DFT (PBEsol) predicts that Cr replacing Mn in MgMnS₃ (R-3) (1 in 6) has an a of 6.071 Å, a unit-cell edge length c of 16.52 Å, a mean dopant-site bond length (CN = 6) of 2.325 Å and a ΔV_atom/V_atom of 0.087 %.